Simulation summary

Compound & Case & Theory & Remark & Lowest-energy charge state [e] \\
\hline
added Co atom in a-GeSe & midgap Fermi level & r2SCAN+rVV10 on r2SCAN geometries & not checked against measurements; a learned potential made the glass; an electronic state is unsure & 0.00 \\